Simulation summary

DFT (PBEsol) gives Si (Fd-3m) (uniaxial tension along [111] superimposed on a constant hydrostatic pressure of 8 GPa, other stress components relaxed, stress and strain relative to the hydrostatic state) a tensile stress (true) at 15% extension of 24.5 GPa, a tensile stress (true) at 17.5% extension of 26.4 GPa, a tensile stress (true) at 19.2% extension of 26.8 GPa, a tensile stress (true) at 20% extension of 26.8 GPa, a tensile stress (true) at 21.2% extension of 26.2 GPa and a tensile stress (true) at 21.9% extension of 25.8 GPa.